## LiScSe2 in R-3m, (0001) surface
r2SCAN+rVV10 results
remark: may be polar
surface energy σ: 1.22 J/m2

## (10-17) Ca2PF surface in No. 166
DFT (r2SCAN) results
surface energy σ: 0.19 J/m2

## (30-32) DyPdIn surface in No. 189
DFT (r2SCAN) results
surface energy σ: 1.20 J/m2

## (0001) Au2ZnGa2 surface in No. 164
DFT (r2SCAN) results
surface energy σ: 0.64 J/m2